First-principles data

Formula  Space group  System  Functional  Remark  Result
Ta2TiC2  R-3m  -  PW91  -  N(E_F) 0.230 states/eV per atom
Cs2InBiBrCl5  I4mm, no. 107  uniaxial strain ε = -0.75% along [001]  DFT-PBE  doubtful: the k-points may have missed a band edge, or a crossing of bands  effective mass of electrons 0.29 m_e
fcc aluminum  -  at 9 GPa  rSCAN  -  electronic density of states near the Fermi level (within about 0.2 eV) 0.324 states/eV per atom; mean Fermi speed 15.53 10⁵ m/s
AgAuF4  I4/mcm  -  DFT-PBE  -  effective mass of electrons 1.70 m_e
ZnCdV2O7  C2, no. 5  C2 ordered phase, 100% dissimilar pairs  WC  -  calculated energy gap 2.30 eV
HfSnS4  Imma, no. 74  (010) plane strained biaxially by -2.25%, remaining dimensions unchanged  AM05  -  calculated E_g (direct) 0.157 eV
TiOF2 (titanium oxyfluoride)  P4/mmm, no. 123  at 6 GPa  DFT-PBE  doubtful  effective mass of electrons 1.40 m_e
Zr6CB5  C2/m, no. 12  -  SevenNet-l3i5 (machine-learned potential)  -  incompressibility 184 GPa